Within rev-vdW-DF2, the reaction N2H4* → 2 NH2* on Ru(0001) precovered with 1.3 dmbd per nm² (1.59 nm² cell, dmbd: 2,3-dimethylbutadiene) (remark: this method missed its lab check on clean surfaces' barriers; any barrier to entering the layer is left out) is found to have an energy of the activated complex relative to the reactant in the gas phase of -1.10 eV.

Within optB88-vdW//rev-vdW-DF2, the splitting of surface-bound CH3OH into surface-bound CH2OH and H on the molybdenum (110) surface already carrying 2.3 ethylcyclopentadienyl ligands per square nanometer (1.75 nm² surface supercell) (remark: the same calculation in rev-vdW-DF2 missed its lab check on clean surfaces' barriers; any barrier to entering the layer is left out) is found to have an energy of the activated complex relative to the reactant in the gas phase of 0.26 eV.

Within r²SCAN+rVV10//rev-vdW-DF2, (CH3)3CNH2* → CH3C(CH2)(CH3)NH2* + H* on Cp-precovered Rh(111) (1.9 Cp/nm²) (1.57 nm² surface supercell) (remark: the same calculation in rev-vdW-DF2 missed its lab check on clean surfaces' barriers; any barrier to entering the layer is left out; the slab's lower magnetic state isn't used) is found to have an energy of the activated complex relative to the reactant in the gas phase of -0.70 eV.

Within optB88-vdW//rev-vdW-DF2, the reaction (CH3)3CNH2* → CH3C(CH2)(CH3)NH2* + H* on Ir(111) precovered with 1.9 (Cp) per nm² (1.61 nm² cell) (remark: the same calculation in rev-vdW-DF2 missed its lab check on clean surfaces' barriers; the layer has a lower arrangement that the search missed; any barrier to entering the layer is left out) is found to have an energy of the activated complex relative to the reactant in the gas phase of -0.42 eV.